DFT results

When a Zn atom (bonded to 4 O; 3.46 Å from the defect) at an O vacancy (charge +2; the missing O was bonded to 1 Ga and 3 Zn; nearest metals Ga at 2.3 Å, Zn at 2.6 Å, Zn at 3.1 Å, Zn at 3.5 Å and Ga at 3.6 Å) in low-density a-InGaZnO4 (ρ = 5.53 g/cm³) is calculated with r2SCAN meta-GGA (remark: not checked against measurements; a learned potential made the glass; without the cell's charged background, about 0.2 eV higher per unit of positive charge; with the core hole its sign may differ), the initial-state contribution to the Zn 1s binding energy shift from the average over Zn atoms in the defect-free film is -0.13 eV and the change in the atom's initial-state Zn 1s binding energy on introducing the defect is -0.11 eV.